With DFT (LDA), we obtain for a 2D sheet of BiSbSe3 an IP of 5.78 eV. With SCAN+rVV10, we obtain for Al5As3Se3 [Pmm2, orthorhombic] a theoretical bandgap of 1.60 eV. With SevenNet-0+D3(BJ) (machine-learned potential), we obtain for CdGa4Se7 [C2/c, monoclinic] a ΔHf of -0.53 eV atom⁻¹. Calculations on ScOs2 [Fd-3m] with DFT-PBEsol yield a density ρ of 14.42 g/cm3, a mean nearest-neighbor separation of 2.736 Å, a cell parameter a of 7.318 Å and an average Sc-site bond length (16 nearest neighbors) of 3.067 Å. With DFT (LDA), we obtain for CrN3NbV [I4mm, tetragonal] a density of electronic states g(E) within roughly 0.2 eV on either side of the Fermi level of 0.657 states/eV per atom, a degree of spin polarisation around EF of -7.95 %, a largest atomic spin magnetic moment of 1.638 μ_B, a magnetocrystalline anisotropy energy (positive for an easy axis) of 0.019 meV/atom, a magneto-crystalline anisotropy energy (MAE) per volume (positive values favour an easy axis) of 0.328 MJ/m³ and an element-resolved orbital moment for the most magnetic element of -0.035 μ_B. Calculations on Ag2AlAuSc4 [R-3m, rhombohedral] with HSEsol+SOC yield a volume per atom of 19.3 A^3/atom. Calculations on ordered Mg0.5Zn0.5PbTe2 [P3m1, trigonal] (at the lattice parameters of MgHg2ZnTe4) with DFT (r2SCAN) yield a density of electronic states g(E) within roughly 0.2 eV on either side of the Fermi level of 0.028 states/eV per atom. With LAK, we obtain for C10H10Ru [Pnma] (+1.5% shear strain between [100] and [001]) a hole effective mass mh* harmonically averaged over directions of 5.123 m₀. Calculations on copper cadmium germanium sulfide [Pmn21, orthorhombic] (pressurized to 12 GPa) with r²SCAN-L yield an E_onset (α = 10 μm⁻¹) of 2.565 eV, an optical reflectivity at a wavelength of 589 nm of 26.79 %, an optical constant n at 589 nm of 3.132, a 589 nm extinction coefficient of 0.197, an optical constant n at 193 nm of 2.346 and a 193 nm extinction coefficient of 1.798. With rVV10, we obtain for ordered Ge2Si2H3Cl5 [P-1, triclinic] a conduction-band effective mass of 0.88 m₀. Calculations on C10H8Cl2AgI2N2 [P-1, triclinic] with HSE06+D3(BJ) yield a density of electronic states g(E) within roughly 0.4 eV on either side of the Fermi level of 0.101 states/eV per atom. With hybrid DFT (HSE06), we obtain for ordered Ge1.5Si1.5C [Pm, monoclinic] a density of electronic states g(E) within roughly 0.2 eV on either side of the Fermi level of 0.072 states/eV per atom. With BLYP, we obtain for dolomite-type Mg0.5Cd0.5CO3 a theoretical lowest direct bandgap of 4.171 eV. With DFT-PBEsol, we obtain for CuLaPdZn [R3m, rhombohedral] a volume per atom of 19.4 A^3/atom. Calculations on LaO6Pb2Ta [I4/m, tetragonal] (pressurized to 6 GPa) with PET-OMAD-S (machine-learned potential) yield a volume per atom of 14.7 A^3/atom. Calculations on CrGeMnV [F-43m, cubic] with SCAN (remark: doubtful) yield a ΔHf of -0.29 eV atom⁻¹. With DFT (LDA), we obtain for Be2CdSnTe4 [C2, monoclinic] a theoretical lowest direct bandgap of 0.826 eV. Calculations on MnSe3Ta [P21/m, monoclinic] (pressurized to 1 GPa) with r²SCAN+rVV10 (remark: doubtful: this method may have relaxed the cell to another structure than the given one) yield a density of electronic states g(E) within roughly 0.2 eV on either side of the Fermi level of 0.490 states/eV per atom and a largest atomic spin magnetic moment of 4.154 μ_B. With optB88-vdW, we obtain for B4InN2P3 [R3m, rhombohedral] a density of electronic states g(E) within roughly 0.2 eV on either side of the Fermi level of 0.120 states/eV per atom. With r²SCAN+SOC, we obtain for Al2MgSnZn [I4mm, tetragonal] a theoretical bandgap of 0.00 eV. With hybrid DFT (HSE06), we obtain for B2GaP3 [Imm2, orthorhombic] a theoretical lowest direct bandgap of 1.490 eV. Calculations on Pt5S3Se6Te [P3m1] (+0.75% biaxial strain in the (0001) plane) with r²SCAN+D3(BJ) yield a volume per atom of 20.4 A^3/atom. Calculations on ordered ZrSb0.5P0.5 [P63/mmc, hexagonal] with hybrid DFT (HSE06) yield a density of electronic states g(E) within roughly 0.2 eV on either side of the Fermi level of 0.205 states/eV per atom. With DFT-PBEsol, we obtain for K2MnS2 [Ibam, orthorhombic] (+1.5% uniaxial deformation along [100]) a net spin moment of 1.00 Bohr magnetons per atom. Calculations on stibnite antimony(III) sulfide (shear strain of +1.5% between the [001] and [010] directions) with CAM-B3LYP yield a theoretical bandgap of 4.40 eV. Measurements on unstrained Sb2S3 (stibnite, Pnma) find a band gap of 1.72 eV. With hybrid DFT (HSE06), we obtain for BiCuFe [P4/nmm, tetragonal] (+1.6% uniaxial deformation along [001]) a net spin moment of 0.93 Bohr magnetons per atom. Calculations on layered lithium nickelate with MACE-MPA-0 (machine-learned potential) yield a volume per atom of 8.7 A^3/atom. With SCAN+rVV10, we obtain for Mo3S2Se2 [C2/m, monoclinic] a density of electronic states g(E) within roughly 0.2 eV on either side of the Fermi level of 0.655 states/eV per atom. Calculations on Ba2WInO6 [Fm-3m] with PET-MAD-S 1.6 (machine-learned potential) yield a longitudinal acoustic velocity (polycrystalline average) of 5.691 km s⁻¹, a transverse sound velocity vt of the polycrystalline aggregate of 3.237 km s⁻¹ and a θD^el of 443.9 K. Calculations on B4Co3Fe4Pt [Amm2, orthorhombic] with PET-OMat-S (machine-learned potential) yield a volume per atom of 9.4 A^3/atom. With PET-OMAD-S (machine-learned potential), we obtain for NbPd2Al [P63/mmc] a lowest q = 0 optical phonon frequency ν_opt (minus sign if imaginary) of 77.35 cm-1. Calculations on Co3CuMg2 [P3m1] (at 4.5 GPa) with GAM yield a density of electronic states g(E) within roughly 0.2 eV on either side of the Fermi level of 0.829 states/eV per atom, a degree of spin polarisation around EF of -62.02 % and a largest atomic spin magnetic moment of 1.830 μ_B.